First-principles data

crystal  symmetry  functional  volume [Å³/atom]
KBiHf2Se6  P4/mmm, tetragonal  PBE  28